When the 48 Ga atoms in amorphous ternary oxide containing gallium and zinc in a mole ratio of 2 to 1 (undefected host, quenched structure no. 7) is calculated with DFT-r2SCAN (remark: such values missed their lab check; a learned potential made the glass), the mean size of the quadrupole coupling C_Q of ⁷¹Ga (over all) is 16.6 MHz, the mean size of the quadrupole coupling C_Q of ⁷¹Ga (over the 42 bonded to 4 O) is 16.3 MHz and the mean size of the quadrupole coupling C_Q of ⁷¹Ga (over the 6 bonded to 5 O) is 18.7 MHz.

When the 24 Ga atoms in amorphous ternary oxide containing indium and gallium in a mole ratio of 2 to 1 (undefected host, quenched structure no. 3) is calculated with HSE06 on r2SCAN geometries (remark: such values missed their lab check; a learned potential made the glass), the mean size of the quadrupole coupling C_Q of ⁷¹Ga (over all) is 19.5 MHz, the mean size of the quadrupole coupling C_Q of ⁷¹Ga (over the 12 bonded to 4 O) is 18.9 MHz and the mean size of the quadrupole coupling C_Q of ⁷¹Ga (over the 10 bonded to 5 O) is 21.6 MHz.